We ran Boltzmann equation in PET-OMat, on a structure that the potential relaxed and DFT didn't on CrLi2F6 (P4_2/mnm, tetragonal) (temperature: 300) and found that its mean width of the phonons, as a share of their frequency, at 300 K by the Boltzmann equation in a learned potential is 12.93 %.